Task: estimate the GAM result for TiSnS₃Se (space group No. 8).
Answer: N(E) within ~0.2 eV of EF 0.207 states/eV per atom